Task: estimate the GGA-PBEsol result for HfZr3N4 (P-3m1).
Answer: unit-cell parameter a 3.153 Å and lattice parameter c 21.71 Å

Q: What does r²SCAN give for substitutional Ni on the Pt site (site 4 of 4) in Zr3TiPt4Si4 (Pm) (site fraction 1/8)?
A: The unit-cell parameter a is 6.549 Å, the lattice constant b is 3.870 Å, the lattice parameter c is 7.473 Å, the average bond length at the dopant site (12 nearest neighbors) is 2.767 Å and the ΔV/V (per-atom volumes) is -1.170 %.